ordered PtGe0.5Sn0.5 [Pmmn]; HISS; DOS near E_F (about ±0.4 eV) 0.289 states/eV per atom
Mo4InGeC2 [P-6m2]; r²SCAN; DOS near E_F (about ±0.4 eV) 0.556 states/eV per atom
BaMn2Sn2 [I4/mmm], neutral He interstitial, 25-atom cell; PBEsol; DOS near E_F (about ±0.4 eV) 0.473 states/eV per atom; net spin magnetic moment per cell 0.000 Bohr magnetons; largest local magnetic moment (spin contribution) 3.642 Bohr magnetons
Y2IrRh [P4/mmm]; TASK; DOS near E_F (about ±0.4 eV) 0.364 states/eV per atom
Rh4Co6NiRu [P-1]; LDA; DOS near E_F (about ±0.4 eV) 1.506 states/eV per atom; spin polarisation in the vicinity of the Fermi level -9.46 %; largest local magnetic moment (spin contribution) 1.526 Bohr magnetons
Pt3TeS3Se2 [P3m1], O_S (site 1 of 3), substituted fraction x = 1/12; GFN1-xTB (tight binding); DOS near E_F (about ±0.4 eV) 0.223 states/eV per atom
Pd3S8 [R-3], P substituting for S (4-fold site), 1 in 24; PBEsol; DOS near E_F (about ±0.4 eV) 0.487 states/eV per atom
Rh3CuAl4 [Pmmm], v_Al⁰ (next to 4 Cu and 4 Rh), periodic cell with 32 atoms; BEEF-vdW; DOS near E_F (about ±0.4 eV) 0.410 states/eV per atom
B2 NiMn [Pm-3m], Rh_Ni, substituted fraction x = 1/16; r²SCAN; DOS near E_F (about ±0.4 eV) 0.445 states/eV per atom; spin polarisation in the vicinity of the Fermi level -27.98 %; net spin magnetic moment per cell 76.25 Bohr magnetons; largest local magnetic moment (spin contribution) 3.865 Bohr magnetons
TiNi2Si6 [C2/m]; mBEEF; DOS near E_F (about ±0.4 eV) 0.388 states/eV per atom
TaMo15 [Pm-3m], H_i⁰, periodic cell with 32 atoms; HSE06; DOS near E_F (about ±0.4 eV) 0.424 states/eV per atom
ordered Ba0.5Sr0.5Zn [P4/mmm], H_i⁰, periodic cell with 32 atoms; r2SCAN+D4+SOC; DOS near E_F (about ±0.4 eV) 0.706 states/eV per atom
La2Pt3AuAl4 [P-4m2], neutral Pt vacancy (5-fold site), 40-atom cell; r2SCAN+SOC; DOS near E_F (about ±0.4 eV) 0.610 states/eV per atom
Sc6Cu5Zn [Cmmm]; SOGGA; DOS near E_F (about ±0.4 eV) 0.863 states/eV per atom
Au8Ga3Sn2 [C2/m], Ge_Ga (8-fold site), substituted fraction x = 1/6; r²SCAN; DOS near E_F (about ±0.4 eV) 0.298 states/eV per atom
PtSTe [C2/m]; BEEF-vdW; DOS near E_F (about ±0.4 eV) 0.293 states/eV per atom
Co2FeAl [Fm-3m], Ga_Al, substituted fraction x = 1/8; HLE17; DOS near E_F (about ±0.4 eV) 0.301 states/eV per atom; spin polarisation in the vicinity of the Fermi level 5.99 %; net spin magnetic moment per cell 39.99 Bohr magnetons; largest local magnetic moment (spin contribution) 2.892 Bohr magnetons
La2Co5B4 [Fmmm], Rh_Co (site 2 of 3), substituted fraction x = 1/15; HSE06; DOS near E_F (about ±0.4 eV) 0.245 states/eV per atom
ZrTi3Ge3Si5 [P2]; r²SCAN; DOS near E_F (about ±0.4 eV) 0.350 states/eV per atom
MgPt2 [I4_1/amd], Pb_Mg, substituted fraction x = 1/8; vdW-DF3-opt2; DOS near E_F (about ±0.4 eV) 0.447 states/eV per atom
Zr2S3 [C2/m], neutral Zr vacancy (site 3 of 3), 30-atom cell; PBEsol; DOS near E_F (about ±0.4 eV) 0.341 states/eV per atom
Hf3Ta4NbC8 [Cm], v_Ta⁰ (site 4 of 4), periodic cell with 48 atoms; HSE06; DOS near E_F (about ±0.4 eV) 0.218 states/eV per atom
BaTeSe2 [P4mm]; rev-vdW-DF2; DOS near E_F (about ±0.4 eV) 0.273 states/eV per atom
La2ZnO2 [I4/mmm], La_i⁰, periodic cell with 25 atoms; PBEsol; DOS near E_F (about ±0.4 eV) 0.571 states/eV per atom